Computed values

Q: What does r2SCAN+SOC give for La3Fe2Al3 in C2/m?
A: The orbital moment per Fe atom for M ∥ [0.07 0 1] is 0.051 μB and the Fe orbital magnetic moment (spin quantization axis along [2 0 −1]) is 0.042 μB.

Task: estimate the r2SCAN with HSE06 band edges result for La_{Ba} in Ba3NF3 in P21/m (2e site (0.08, 0.25, 0.37), in equilibrium with the decomposition products of the host) (remark: further charges may be stable).
Answer: formation energy at the VBM for charge state +1 -1.09 eV and formation energy at the VBM for charge state 0 1.17 eV

Q: What does r2SCAN give for Ir2Rh6Cr in C2/m?
A: The Ir NQCC (absolute value) is 81.5 MHz and the highest nuclear quadrupole resonance frequency of iridium is 40.8 MHz.

Q: What does r2SCAN give for the Ti0.9Zr0.1O2/GaP heterojunction (remark: a learned potential made the glass; this method failed its lab check)?
A: The dielectric layer mass density is 3.494 g/cc and the gate dielectric optical permittivity ε_opt is 4.691.

Q: What does r2SCAN with HSE06 band edges give for Nb_{Hf} in Hf3Lu4O12 in P-1 (Wyck. 1a, frac. coords. 0 0 0)?
A: The ε(2−/3−) − E_v is 5.38 eV and the E_c − ε(2−/3−) is 0.82 eV.

Q: What does r2SCAN give for Zn2AuCu in I4/mmm?
A: The Au NQCC (absolute value) is 30.1 MHz and the highest nuclear quadrupole resonance frequency of gold is 15.1 MHz.

Q: What does r2SCAN give for InIrCu2 in P4/mmm?
A: The Ir NQCC (absolute value) is 236 MHz and the highest nuclear quadrupole resonance frequency of iridium is 118 MHz.

Q: What does r2SCAN give for AgLa2O in Cmcm?
A: The La 5d PDOS at E_F (states/eV/La atom) is 0.89, the La 4f PDOS at E_F (states/eV/La atom) is 0.13, the Ag 4d PDOS at E_F (states/eV/Ag atom) is 0.030 and the O 2p PDOS at E_F (states/eV/O atom) is 0.073.

Q: What does r2SCAN give for Ir2RhYB2 in Cmmm?
A: The real part of the relative permittivity at 633 nm is 1.0.

Task: estimate the r2SCAN+rVV10 result for RbHoS2 (11-20) [R-3m] covered by Bi2O2Te (101) [I4/mmm].
Answer: interfacial dipole energy -0.35 eV

Q: What does r2SCAN give for the Mössbauer signal from 193Ir nuclei in IrRb2Br2F4 in I4/mmm?
A: The quadrupole splitting (QS) at the Ir site is -6.36 mm/s, the V_zz(Ir) is -41.2 ×10²¹ V/m² and the EFG asymmetry parameter η at the Ir site is 0.00.

Q: What does r2SCAN+rVV10 give for Ir2La6Te3Se in C2/m?
A: The V_zz(Ir) is 15.0 ×10²¹ V/m², the EFG asymmetry parameter η at the Ir site is 0.51, the Ir NQCC (absolute value) is 297 MHz and the highest nuclear quadrupole resonance frequency of iridium is 155 MHz.